Simulation summary

Compound	Space group	Case	Functional	Remark	Surface energy σ [J/m²]	experiment
rhombohedral Bi2TeS2	R-3m, rhombohedral	(0001) face	r2SCAN+rVV10	-	0.14	-
cubic HgPt4La	F-43m, cubic	(110) face	LDA	-	1.70	-
tetragonal Nb2B	I4/mcm, tetragonal	(112) face	r²SCAN	-	2.88	-
tetragonal Ga2Hg2Ni3	I4/mmm, tetragonal	(001) face, spin-paired calculation	r²SCAN	-	0.55	-
Heusler AlVFe2	-	(331) face, spin-paired calculation	r²SCAN	-	3.65	-
hexagonal RuSc6Te2	P-62m, hexagonal	(11-20) face	r2SCAN+rVV10	-	1.11	-
triclinic InPb5Cs6Br18	P-1, triclinic	(011) face	r2SCAN+rVV10	-	0.23	-
orthorhombic ordered SmGe0.5Si0.5	Amm2, orthorhombic	(111) face	r²SCAN	-	1.04	-
tetragonal vanadium diboride	I41/amd, tetragonal	(110) face	r²SCAN	-	2.27	-
Ca2MgCdAs2Te	R3m	(01-15) surface	r2SCAN+rVV10	-	0.59	-
cubic europium dibromide	Pa-3, cubic	(201) face	r2SCAN+rVV10	-	0.36	-
tetragonal AlGaYbSe2S2	P4, tetragonal	(120) face	r²SCAN	perhaps lowered by a distortion	0.66	-
Ag3TaTe4	P-43m	(100) surface	r²SCAN	-	0.29	-
rhombohedral LaRbSe2	R-3m, rhombohedral	(0001) face	r2SCAN+rVV10	-	0.53	-
tetragonal V2TaHfNaGe2O	P4/nmm, tetragonal	(001) face	r²SCAN	-	0.49	-
monoclinic C8O15S	P21, monoclinic	(114) face	r2SCAN+rVV10	-	0.11	-
rhombohedral OsPtP8F24	R3m, rhombohedral	(13-41) face	r2SCAN+rVV10	perhaps lowered by a distortion	0.10	-
CoAuO2	P63/mmc	(11-20) surface, no spin	r2SCAN+U	-	1.69	-
cubic V2Zn2Ag3CaO12	Pn-3, cubic	(110) face	r²SCAN	-	0.82	-
Cu2NiO4	C2/m	(100) surface	r²SCAN	-	0.21	-
monoclinic Nb2Sc6C7	C2, monoclinic	(11-2) face	r²SCAN	-	1.81	-
cubic WTaK2O6	Fm-3m, cubic	(110) face	r²SCAN	-	1.39	-
6H-SiC	P63mc	(10-11) surface	r²SCAN	may be polar	3.50	SiC (hexagonal, P63mc): mean surface energy 3 J/m²
monoclinic Co19Si8B4	C2, monoclinic	(10-1) face	r²SCAN	-	2.31	-